When CsBiTe$_2$ (space group R$\bar{3}$m) is calculated with DFT (PBE), the computed band-gap energy is 1.0 eV.
We ran rev-vdW-DF2 on LiTi$_2$Cl$_6$ (space group P$\bar{3}$1m) and found that its computed band-gap energy is 0.1 eV.